RPBE on rescaled rev-vdW-DF2 geometries run on one S atom filling a single Ti vacancy 1.1 Å beneath the Si/Ti-terminated (0001) facet of Ti5Si3, S displaced from the lattice site after relaxation (remark: the same calculation in rev-vdW-DF2 missed its lab check on pure metals; metastable, as the impurity lies over 1 eV lower away from the site) finished: substitution energy of S for Ti (S referenced to gas-phase H2S minus H2, Ti to solid Ti) = 2.87 eV, energy of the impurity at this site relative to the same kind of site 3.8 Å deep (negative means more stable here) = -0.04 eV
rev-vdW-DF2 run on one Pd-for-Si substitution 4.2 Å deep in TaSi2(10-12) with Si termination (remark: this method missed its lab check on pure metals) finished: formation energy of substitutional Pd on the Si site (referenced to the elemental solids) = 1.19 eV
BEEF-vdW on rescaled rev-vdW-DF2 geometries run on substitutional Zr atom in the topmost atomic layer of the stepped Ru(10-15) surface (remark: the same calculation in rev-vdW-DF2 missed its lab check on pure metals) finished: formation energy of substitutional Zr on the Ru site (referenced to the elemental solids) = -1.73 eV, energy of the impurity at this site relative to the same kind of site 3.9 Å deep (negative means more stable here) = -1.06 eV
BEEF-vdW on rescaled rev-vdW-DF2 geometries run on Pd-doped Mo(100) (one substitutional dopant, site 1.4 Å below the surface) (remark: the same calculation in rev-vdW-DF2 missed its lab check on pure metals) finished: formation energy of substitutional Pd on the Mo site (referenced to the elemental solids) = 0.67 eV, energy of the impurity at this site relative to the same kind of site 4.6 Å deep (negative means more stable here) = -0.22 eV
rev-vdW-DF2 run on Ir in place of one Nb atom 1.2 Å below the Si-terminated NbSi2(10-12) surface (remark: this method missed its lab check on pure metals) finished: formation energy of substitutional Ir on the Nb site (referenced to the elemental solids) = 0.06 eV, energy of the impurity at this site relative to the same kind of site 4.1 Å deep (negative means more stable here) = -0.97 eV
r2SCAN+rVV10 on rescaled rev-vdW-DF2 geometries run on Sc in place of one Si atom 1.9 Å below the Co/Si-terminated CoSi2(110) surface (remark: the same calculation in rev-vdW-DF2 missed its lab check on pure metals) finished: formation energy of substitutional Sc on the Si site (referenced to the elemental solids) = 0.48 eV, energy of the impurity at this site relative to the same kind of site 3.8 Å deep (negative means more stable here) = -0.04 eV
r2SCAN+rVV10 on rescaled rev-vdW-DF2 geometries run on H-doped Cu(110) (one substitutional dopant, site 3.7 Å below the surface), H against the vacancy wall, formation of the vacancy counted (remark: the same calculation in rev-vdW-DF2 missed its lab check on pure metals) finished: ΔE_sub for H replacing Cu, gas-phase ½ H2 and solid Cu references = 1.34 eV
RPBE on rescaled rev-vdW-DF2 geometries run on As in place of one Zr atom 1.1 Å below the Si-terminated ZrSi2(021) surface, axes c < a < b, As relaxes off the site (remark: the same calculation in rev-vdW-DF2 missed its lab check on pure metals; metastable, as a structure with a displaced host atom lies lower) finished: reaction energy of As-for-Zr substitution by AsH3 gas, with 3/2 H2(g) and solid Zr as by-products = 2.94 eV
r2SCAN+rVV10 on rescaled rev-vdW-DF2 geometries run on H in place of one Mo atom 2.4 Å below the Si-terminated Mo3Si(110) surface, H sits at the side of the vacancy, whose formation is included (remark: the same calculation in rev-vdW-DF2 missed its lab check on pure metals) finished: ΔE_sub for H replacing Mo, gas-phase ½ H2 and solid Mo references = 2.10 eV, energy of the impurity at this site relative to the same kind of site 4.1 Å deep (negative means more stable here) = -0.14 eV
rev-vdW-DF2 run on zirconium incorporated substitutionally at one lattice site 5.2 Å into ferromagnetic nickel from its (100) surface (remark: this method missed its lab check on pure metals) finished: ΔE for host + Zr(s) → host with Zr replacing one Ni + Ni(s, ferromagnetic) = -0.97 eV
r2SCAN run on substitutional Re on the Mo site in amorphous MoN, unweighted average over sites (remark: not checked against measurements; a learned potential made the glass) finished: E_sub with μ_Re and μ_Mo set to the bulk elements = 1.01 eV
BEEF-vdW on rescaled rev-vdW-DF2 geometries run on Sc_Ti in the outermost plane of the mixed Si/Ti-terminated C54-TiSi2(131) surface, indexed with a < b < c (remark: the same calculation in rev-vdW-DF2 missed its lab check on pure metals) finished: formation energy of substitutional Sc on the Ti site (referenced to the elemental solids) = -0.43 eV, energy of the impurity at this site relative to the same kind of site 4.6 Å deep (negative means more stable here) = -1.17 eV